DFT results

Crystal; Symmetry; Functional; Result
Cs7Ca4(N3)15; P-1; r2SCAN; "effective electron mass at 7° to the b* axis 3.3 m_e; electron effective mass me* at 18° from a 5.4 m_e; me* (11° from [101]) 11 m_e"
orthorhombic LaWN3 (lanthanum tungsten nitride); Pmc21; r2SCAN; "effective electron mass in the a direction 0.24 m_e; electron effective mass along c 0.47 m_e; electron effective mass along b 0.66 m_e"
trigonal C12H24Br8Fe3N24; P-3; r2SCAN+rVV10; electron effective mass along c 12 m_e
TlInPaBr6; P-31c; r2SCAN+rVV10; "ab-plane effective electron mass 26 m_e; electron effective mass along c 28 m_e"
tetragonal CaAgCl4; I41md; r2SCAN+rVV10; "ab-plane effective electron mass 5.2 m_e; electron effective mass along c 5.4 m_e"
KMnP; P4/nmm; r2SCAN; "ab-plane effective electron mass 1.6 m_e; electron effective mass along c 1.5 m_e"
monoclinic TiSnTe6; C2/m; r2SCAN+rVV10; "electron effective mass along b 0.20 m_e; effective electron mass at 8° to the c direction 0.27 m_e; effective mass of electrons at an angle of 8° to the normal of the (100) plane 1.1 m_e"
Tl3Pb2TaS6; C2/m; r2SCAN+rVV10; "electron effective mass me* at 4° from a 1.0 m_e; electron effective mass along b 1.1 m_e; electron m* at 4° relative to the a–b plane normal 2.2 m_e"
hexagonal lanthanum oxide; P-3m1; r2SCAN; "ab-plane effective electron mass 2.1 m_e; electron effective mass along c 1.2 m_e"
monoclinic C6H5N5; Cc; r2SCAN+rVV10; "effective mass of electrons at an angle of 5° to the normal of the (100) plane 3.7 m_e; electron effective mass along b 4.1 m_e; effective electron mass at 5° to the c direction 16 m_e"
Na2SmBiS4; P2/m; r2SCAN; "electron effective mass along b 0.21 m_e; effective electron mass in the a direction 0.62 m_e; out-of-plane (⊥ ab) electron effective mass m* 1.4 m_e"
CsCeHgTe3; Cmcm; r2SCAN+rVV10; "effective electron mass in the a direction 0.25 m_e; electron effective mass along c 0.38 m_e; electron effective mass along b 0.77 m_e"
orthorhombic Cs2Cu2ZrSe4; C222; r2SCAN+rVV10; "effective electron mass in the a direction 0.44 m_e; electron effective mass along c 0.59 m_e; electron effective mass along b 1.3 m_e"
tetragonal Rb2YbCdAs2; P-4m2; r2SCAN+rVV10; "ab-plane effective electron mass 0.56 m_e; electron effective mass along c 0.71 m_e"
triclinic SrCaCr(PO4)2; P-1; r2SCAN+U; "me* (9° from [110]) 12 m_e; electron m* at 17° relative to the a–b plane normal 31 m_e"
Na4Pt3O8; R-3m; r2SCAN; "ab-plane effective electron mass 1.2 m_e; electron effective mass along c 2.1 m_e"
Zn2P2O7; C2; r2SCAN; "electron m* at 23° relative to the a–b plane normal 0.49 m_e; electron effective mass perpendicular to that direction 0.57 m_e"
monoclinic Cs2Rb2P2O7; C2/m; r2SCAN; "effective mass of electrons at an angle of 20° to the normal of the (100) plane 0.41 m_e; electron effective mass along b 0.44 m_e; effective electron mass at 20° to the c direction 0.53 m_e"
monoclinic Cs3GeS3; C2/m; r2SCAN+rVV10; "electron m* at 9° relative to the a–b plane normal 0.62 m_e; electron effective mass along b 0.63 m_e; electron effective mass me* at 9° from a 1.3 m_e"
tetragonal LiTlMnBr4; I-4; r2SCAN+U+rVV10; "ab-plane effective electron mass 13 m_e; electron effective mass along c 10 m_e"
monoclinic NaH3; C2/m; r2SCAN+rVV10; "me* (10° from [10−1]) 0.52 m_e; me* (20° from [101]) 0.73 m_e; electron effective mass along b 0.79 m_e"
monoclinic NH4SbF6; C2/c; r2SCAN+rVV10; "electron m* at 16° relative to the a–b plane normal 0.81 m_e; electron effective mass along b 0.82 m_e; electron effective mass me* at 16° from a 0.83 m_e"
Nd4MnOSe6; P63mc; r2SCAN; "ab-plane effective electron mass 2.8 m_e; electron effective mass along c 2.0 m_e"
NaDyO2; I41/amd; r2SCAN; "ab-plane effective electron mass 0.45 m_e; electron effective mass along c 0.36 m_e"
rhombohedral Mg3N2 (magnesium nitride); R-3c; r2SCAN; "ab-plane effective electron mass 0.25 m_e; electron effective mass along c 0.17 m_e"
Ba3CaBi2O9; Immm; r2SCAN; "effective electron mass in the a direction 0.42 m_e; electron effective mass along b 0.50 m_e; electron effective mass along c 0.58 m_e"
orthorhombic C7H8IN; P212121; r2SCAN+rVV10; "effective electron mass in the a direction 3.5 m_e; electron effective mass along c 11 m_e; electron effective mass along b 15 m_e"
orthorhombic Sr2MgBiP; Cmc21; r2SCAN+rVV10; "effective electron mass in the a direction 0.17 m_e; electron effective mass along c 0.74 m_e; electron effective mass along b 0.88 m_e"
Tl2GeO3; Cmc21; r2SCAN+rVV10; "effective electron mass in the a direction 0.23 m_e; electron effective mass along c 0.44 m_e; electron effective mass along b 0.49 m_e"
orthorhombic CsNa5Se3; Cmcm; r2SCAN+rVV10; "electron effective mass along c 0.25 m_e; electron effective mass along b 0.26 m_e; effective electron mass in the a direction 0.27 m_e"
Sr(SH)Cl; C2/m; r2SCAN+rVV10; "effective electron mass at 2° to the c direction 0.69 m_e; electron effective mass along b 1.0 m_e; effective mass of electrons at an angle of 2° to the normal of the (100) plane 1.3 m_e"
orthorhombic C10H14O; Cmc21; r2SCAN+rVV10; "effective electron mass in the a direction 2.8 m_e; electron effective mass along c 3.9 m_e; electron effective mass along b 5.5 m_e"